Simulation summary

We ran r2SCAN+rVV10 on a Hf atom (in Cl3Hf; bonded to 3 Cl, and to 2 O of the surface) of reacted HfCl4 (split into Cl3HHfO (with OH from the slab, on O) and Cl (on Ge)) on Ge(100)-(2×1) with every dimer capped by one OH and one H, the OH groups aligned on one side of the row (coverage 0.78 per nm²) (remark: other products may be lower) and found that its length of the shortest hafnium–chlorine bond is 2.35 angstrom, its longest Hf-Cl bond distance is 2.42 angstrom, its distance from Hf to the nearest surface O atom is 1.91 angstrom, its longest Hf–O bond length to the surface is 2.23 angstrom and its z − z(top heavy atom of the adsorbate-free surface) is 1.2 angstrom.
We ran r2SCAN+rVV10 on a Hf atom (bonded to 4 Cl, and to 2 N of the surface) of intact adsorbed HfCl4 on NH$_{2}$/H-terminated GaN(10-10) (one NH$_{2}$ on each top-layer Ga, one H on each top-layer N) (coverage 1.01 per nm²) and found that its length of the shortest hafnium–chlorine bond is 2.36 angstrom, its longest Hf-Cl bond distance is 2.45 angstrom, its distance from Hf to the nearest surface N atom is 2.31 angstrom, its longest Hf–N bond length to the surface is 2.33 angstrom and its z − z(top heavy atom of the adsorbate-free surface) is 1.7 angstrom.